Computed values

Q: What does GGA-PBEsol give for layered hexagonal AlN?
A: The energy relative to the wurtzite structure is 91.58 meV/atom.

Q: What does r²SCAN give for rock salt GaN (space group Fm-3m, No. 225)?
A: The energy relative to the wurtzite structure is 467.9 meV/atom.

Q: What does PBE+D3(BJ) give for hexagonal InN (space group P-6m2, No. 187) (started as P-6m2)?
A: The energy relative to the wurtzite structure is 353.4 meV/atom.

Task: estimate the AM05 result for BN (space group P63/mmc).
Answer: energy relative to the wurtzite structure 1672 meV/atom

Task: estimate the rigid-ion Morse (force field) result for zinc blende ZnO (remark: doubtful: it includes the strain energy of another functional's geometry).
Answer: energy relative to the wurtzite structure 18.54 meV/atom

Q: What does LDA give for rock salt CdS (space group Fm-3m, No. 225)?
A: The energy relative to the wurtzite structure is 73.32 meV/atom.